Computed values

LAK on r²SCAN geometries predicts that the P63mc phase of GaN incorporating 1.2×10²¹ Ca atoms per cm³ in place of 2.78% of its Ga atoms (periodic neutral impurities, r2SCAN lattice of the undoped host, spin-orbit coupling neglected) (remark: not checked against measurements; its carriers are neither clearly free nor bound) has a magnetic moment per impurity atom of 1 μB, a magnetisation projected onto the Ca atom of 0.04 μB and a magnetization on the sites adjacent to Ca of 0.47 μB.